Nb9 Rh1 Se20 (P-1, triclinic) was studied in r2SCAN+rVV10, where its density equals 6.26 g/cm³, its signed distance to the hull of all other phases (positive above) equals 52 meV/atom, its cohesive energy Ec equals 4.94 eV atom⁻¹ and its total density of states (TDOS) at EF equals 0.34 per eV per atom.
CePd5As (P4/mmm) was studied in DFT (r2SCAN), where its density equals 10.19 g/cm³, its signed distance to the hull of all other phases (positive above) equals 41 meV/atom, its cohesive energy Ec equals 4.54 eV atom⁻¹ and its total density of states (TDOS) at EF equals 1.01 per eV per atom.
Within r2SCAN+rVV10, Cd1 Hg1 Mg2 Se4 (I-42m, tetragonal) is found to have a density of 5.15 g/cm³, a signed distance to the hull of all other phases (positive above) of 26 meV/atom and a cohesive energy Ec of 3.02 eV atom⁻¹.
Within r2SCAN+rVV10, TiMoC2 (R-3m) is found to have a density of 6.89 g/cm³, a signed distance to the hull of all other phases (positive above) of 110 meV/atom, a cohesive energy Ec of 7.13 eV atom⁻¹ and a total density of states (TDOS) at EF of 0.31 per eV per atom.
H3 I1 Sr2 (P-3m1, trigonal) was studied in DFT (r2SCAN), where its density equals 4.25 g/cm³, its signed distance to the hull of all other phases (positive above) equals 2 meV/atom and its cohesive energy Ec equals 2.99 eV atom⁻¹.
lithium aluminum selenide (Pna2_1, orthorhombic) was studied in r2SCAN+rVV10, where its density equals 3.47 g/cm³, its signed distance to the hull of all other phases (positive above) equals -93 meV/atom and its cohesive energy Ec equals 3.94 eV atom⁻¹.
Ag7 Cd4 Mn1 S16 Si4 (P1, triclinic) was studied in r2SCANh, where its density equals 4.39 g/cm³ and its signed distance to the hull of all other phases (positive above) equals 62 meV/atom.
B1 N1 Zr4 (R-3m, rhombohedral) was studied in DFT (r2SCAN), where its density equals 6.17 g/cm³, its signed distance to the hull of all other phases (positive above) equals 150 meV/atom, its cohesive energy Ec equals 6.43 eV atom⁻¹ and its total density of states (TDOS) at EF equals 0.69 per eV per atom.